N12 run on orthorhombic Ta4VRe6Si in Amm2, #38 finished: heat of formation = -0.32 eV/atom